compound, space group, case, functional, calculated band gap [eV]
Hg5S2Te3, Imm2, on the lattice of Cd5S2Te3, optB88-vdW, 0.00
PSF3 (thiophosphoryl trifluoride), Pmn21, -, DD-PBE0, 8.82